Calculated properties

gas-phase dissociative ionization e⁻ + B(tBu)Cl2 → BCl2⁺ + tBu + 2 e⁻
functional: CCSD(T)//ωB97X-D3(BJ)
remark: not checked against measurements
0 K thermochemical limit for the reaction: 11.52 eV

gaseous MoCl4(NEt2), name: tetrachloro(diethylamido)molybdenum
functional: r2SCAN-D4//ωB97X-D3(BJ)
remark: not checked against measurements
vertical ionization energy: 7.86 eV
electron affinity (vertical): 2.47 eV
EA (adiabatic): 3.27 eV
negative-ion vertical detachment energy: 3.36 eV

lutetium-doped ZrO2 in the polar Pca2_1 phase, Lu on 12.5% of cation sites with compensating V_O on 3.12% of O sites, fully relaxed, one Zr28Lu4O62 special quasirandom structure (SQS), single-domain, x_1 along the long axis and x_3 along P, with P referenced to fluorite
functional: HSE06
remark: not checked against measurements; the polar phase is strongly distorted; functionals disagree widely
piezoelectric tensor component e33: -0.24 C m⁻²

methylated a-SiO2 slab modeling SiOCH, bearing 2.8 Si-CH3 groups and 1.4 OH groups per nm², Si2Cl6 adsorbed, slab cell with a surface area of 1.45 nm²
functional: transition-state theory on ωB97M-V//r2SCAN+rVV10
remark: not checked against measurements; one patch of a glass that a learned potential made; the slab may have a lower form
Arrhenius desorption activation energy of the intact molecule at 250 °C: 0.48 eV
log10 of the first-order rate constant for molecular desorption in s⁻¹ at 150 °C: 11.0
log10 of the first-order rate constant for molecular desorption in s⁻¹ at 250 °C: 12.2
log10 of the first-order rate constant for molecular desorption in s⁻¹ at 350 °C: 12.9

boron carbide in Cm, No. 8, H_i
functional: DD-RSH-CAM
remark: a lower state may be missing; this method missed its lab check
maximum stable charge state: 1 e
lowest stable charge state q: -1 e

gaseous IrCp(C2H4)(CO)⁻, doublet, anion of: carbonyl(cyclopentadienyl)(ethylene)iridium
functional: ωB97X-D3(BJ)
remark: the ion is at best metastable
shortest centre–ligand Ir–C bond distance: 1.916 Å
longest Ir(center)–C(ligand) distance: 2.416 Å
C-Ir-C2H4 angle: 89 degrees
angle at Ir between C and the center of the Cp ring: 131 deg
C2H4-Ir-Cp angle: 140 degrees

face-centred cubic Ir(111) contact with a 3-atomic-layer rocksalt-structure TaN(111) interlayer, Ta-terminated, lowest layer named first, shared in-plane supercell holding 4:3:4 surface cells, peak strain 0.7%, angle between close-packed rows across the lower interface 30°, across the upper 30°, metal on both sides oriented alike
functional: r2SCAN + Landauer transport
remark: this method missed its lab check on sharp joins of pure metals; an idealized interface
ASR (area-specific resistance): 0.921 fΩ m²
mean electron reflection probability: 63.4 %
area-normalized Landauer conductance: 0.6883 ×10¹⁵ S/m²

the gas-phase dissociative electron attachment e⁻ + MoCl3(OMe) → MoCl3⁻ + OCH3
functional: PBE0-D3(BJ)//ωB97X-D3(BJ)
remark: not checked against measurements
0 K thermochemical limit for the reaction: 0.76 eV